Crystal; Space group; System; Theory; Remark; Result
AlN (aluminum nitride); -; substitutional oxygen on the nitrogen site adjacent to substitutional boron on the aluminum site, charge 0, spin 1/2, about Cs symmetry, nucleus: N with 1 B at 1.59 Å and 3 Al at 1.92 Å, 1.59 Å from the atom with the most spin, mean of 2 alike; r²SCAN on HSE06 geometries; -; "quadrupolar coupling constant CQ for nitrogen-14 1.42 MHz; net unpaired spin inside the atomic Voronoi polyhedron 0.049 electrons"
h-BN; P63/mmc; B on N's site next to Be on B's site, at the measured lattice, charge 0, spin 1/2, about Cs symmetry, nucleus: N with 3 B at 1.41 to 1.46 Å, 2.66 Å from the atom with the most spin, mean of 2 alike; r²SCAN on HSE06 geometries; the sign means little, as η is near 1; quadrupolar coupling constant CQ for nitrogen-14 -0.57 MHz
wurtzite GaN; P63mc; As on N's site next to Li on Ga's site, charge -1, spin 1/2, about C3v symmetry, nucleus: N with 3 Ga at 1.89 to 1.90 Å and 1 Li at 1.96 Å, 3.05 Å from the atom with the most spin, mean of 3 alike; r²SCAN on HSE06 geometries; -; "quadrupolar coupling constant CQ for nitrogen-14 -1.79 MHz; net unpaired spin inside the atomic Voronoi polyhedron 0.098 electrons"